Simulation summary

## Sn3Si15Ge17Sb [R3m]
r²SCAN results
remark: doubtful
largest spin moment on one atom: 0.013 μB

## zinc blende GaAs(110) slab [F-43m], d_slab = 16.0 Å
SCAN results
electron affinity: 3.98 eV
observed: electron affinity 4.07 eV (single crystal, (110) face, photoelectric threshold minus gap)

## Ta3Te5S, 2D form
LDA results
remark: doubtful: it includes the strain energy of another functional's geometry
energy of formation: -0.39 eV per atom

## CdHfO3 [R32], neutral Cd interstitial, 30-atom host supercell, chemical potentials taken from the elemental phases
SevenNet-l3i5 (machine-learned potential) results
defect formation energy: 2.71 eV

## epsilon-Fe3N, N-site S, substituted fraction x = 1/6
PBE results
density of states within about 0.4 eV of the Fermi level: 0.906 states/eV per atom
spin polarisation near the Fermi level: -46.21 %
net spin moment of the cell: 36.77 μB
largest spin moment on one atom: 2.103 μB

## TaVC2 [Pmm2]
PBE results
density of states within about 0.4 eV of the Fermi level: 0.702 states/eV per atom
spin polarisation near the Fermi level: 0.81 %
largest spin moment on one atom: 0.683 μB

## NaInS2 [R-3m]
PBEsol results
remark: doubtful
mean electron mass: 0.40 electron masses

## In2GaP3 [I-4m2], (100) surface, 6.1 Å film
PBE+D3(BJ) results
ionization potential: 5.16 eV

## NaMgBO3 [C2/c], B-site Ge, Ge doping level: 25%
PBE0@PBE results
calculated widest gap near the Fermi level: 2.752 eV
calculated gap between filled and empty levels: 2.341 eV
net spin moment of the cell: 1 μB
largest spin moment on one atom: 0.147 μB

## LaNiSi2 [Cmcm]
PBEsol results
volume: 17.5 Å³ per atom

## NiCuSe2S2(110) slab [P2/m], d_slab = 5.8 Å
MACE-MPA-0 (machine-learned potential) results
surface energy: 0.17 J/m²

## ScGaAl2P4(110) slab [P4/mmm], d_slab = 5.2 Å
r²SCAN results
surface energy: 0.51 J/m²

## Hf2ZrSe4Te2 [C2/m]
optB88-vdW results
remark: doubtful: it includes the strain energy of another functional's geometry
energy of formation: -1.25 eV per atom

## BaSrS3 [I41md]
rSCAN results
remark: doubtful: it includes the strain energy of another functional's geometry
energy of mixing from Ba2S3 and Sr2S3 in the I41md structure: 24.66 meV/atom

## wurtzite GaN(10-10) slab, d_slab = 8.3 Å
PBE0@PBE results
ionization potential: 6.87 eV
observed: GaN (P63mc): ionisation energy 7.5 eV (p-type; sum of electron affinity and band gap)

## Mg2ZnCd3O6 [Cm]
PBEsol results
hole mass (harmonic mean over directions): 0.536 m_e
energy of mixing from MgZn2O3 and MgCd2O3 in the Cm structure: 10.07 meV/atom